DFT results

Within r2SCAN, In₂AgMg (P4/mmm) is found to have a ΔE_f of -0.07 eV per atom.

RuCaO₄ (P1̄) was studied in HSE06, where its theoretical band-gap energy equals 2.28 eV.

Al₂Pd₅Y (I4/mmm) was studied in r2SCAN, where its ratio of the second-largest to the largest principal plasma energy equals 1, its solar absorptivity of a planar surface equals 46 %, its visible light transmittance of a film 10 nm thick equals 26 %, its quasi-static Q_LSPR (−ε_1/ε_2) at 633 nm equals 0.00, its power reflection coefficient at 633 nm equals 47 % and its difference in %R between polarizations (λ = 633 nm) equals 3 points.

InCa₂PN₄ (P2₁) was studied in TASK, where its theoretical difference between the minimum direct gap and the fundamental gap with the TASK functional equals 0.01 eV.

FeBa₂TlO₅ (C2/c) was studied in r²SCAN+U, where its theoretical direct band gap equals 1.07 eV and its theoretical energy gap including spin-orbit interaction equals 1.07 eV.

Within r2SCAN, ScBiO₄ (P2/c) is found to have a cell volume per atom of 12.6 Å³/atom.

Hf3Ni2Si3 (Cmcm) was studied in r²SCAN, quasi-harmonic to first order, where its direction-averaged linear expansion coefficient α_L(300 K) computed with the r2SCAN functional equals 8.0 ppm/°C, its average linear thermal expansion coefficient from 300 to 1000 K calculated with r2SCAN equals 8.6 ppm/°C, its average Grüneisen parameter at 300 K (r2SCAN) equals 1.69 and its constant-volume thermal pressure coefficient at 300 K from the r2SCAN functional equals 4.20 MPa/K.

Within HSEsol, of the electrons alone, at long wavelengths, zinc-blende AlAs (F-43m) is found to have a birefringence magnitude of 0.000 and an optical refractive index of 2.863. Experimentally, it has a refractive index of 3.2 (300 K).

Within a fit to the RPA's screening (on r²SCAN's bands), Tm₂Ca₃Ge₃O₁₂ (Ia3̄d) is found to have a reciprocal screening length of 1.40 Å⁻¹.

Within r²SCAN+rVV10, CuBa (Cmcm) is found to have a plasma frequency along the a axis of 3.15 eV, a plasma frequency along the b axis of 3.14 eV, an ω_p,c of 3.84 eV and a max. eigenvalue of the ω_p tensor of 3.84 eV.

AuHgCuSiS₄ (1 1 0) (I4̄) was studied in r2SCAN, where its surface energy per unit area equals 0.36 J m⁻².

Within r²SCAN, from the Fermi surface, AuNiSb₄ (P2₁/c) is found to have a ⟨ω_p⟩ of 4.13 eV.

Within HSE06, GaInAsP (R3m) is found to have a theoretical band-gap energy of 0.65 eV.

Within r2SCAN, Th2(CN2)N2 (P-3m1) (temperature: 300) is found to have a phonon thermal conductivity κ_ph in the direction where it is highest, from the Boltzmann equation with r2SCAN at 300 K of 10.85 W/m·K, a direction-averaged phonon thermal conductivity of the isotopically pure crystal at 300 K from the Boltzmann transport equation with r2SCAN of 8.52 W/m·K, a r2SCAN BTE 4ph share of heat-carrying phonon scattering at T = 300 K of 19.3 %, a κ-weighted median phonon MFP (r2SCAN, BTE, 300 K) of 30.6 nm, a lattice thermal conductivity along the a axis at 300 K from the Boltzmann transport equation with r2SCAN of 10.85 W/m·K and a r2SCAN lattice thermal conductivity κ_L in the b direction at 300 K from the phonon Boltzmann equation of 10.85 W/m·K.

Within Ziman's formula (on r²SCAN's electron-phonon coupling, with PBEsol's spin-orbit correction), RuW₃Ta₄ (Pmmm) is found to have a (1/ρ)(dρ/dT) of the phonon-limited resistivity at 300 K in r2SCAN with any SOC correction of 0.365 % per K.

Within r²SCAN+rVV10, from the optical spectrum, Ga₂FeMn (P4/mmm) is found to have a free-carrier plasma energy of 3.41 eV.